Computed values

Crystal	Symmetry	Method	Bulk modulus B0 [GPa]
trigonal Mg₃STe₂	P3m1	PET-OMAD-S (machine-learned potential)	39